| Formula | Space group | Functional | Largest local moment [μ_B] | μ0M [T] | Absolute spin polarisation at the Fermi level [%] | Energy of the lowest non-ferromagnetic order relative to the ferromagnetic state [meV per magnetic atom] |
|---|---|---|---|---|---|---|
| La5Ca | C2/m, monoclinic | DFT (r2SCAN) | 0.19 | 0.00 | 0.00 | -9 |